{"formula": "K2LiAlH6", "sg": "Fm-3m, No. 225", "case": "-0.8% biaxial strain in the (001) plane", "xc": "PET-OMat-S (machine-learned potential)", "V/N [A^3/atom]": 11.9}
{"formula": "Al7Sb", "sg": "P-6m2, No. 187", "xc": "r²SCAN", "V/N [A^3/atom]": 17.7}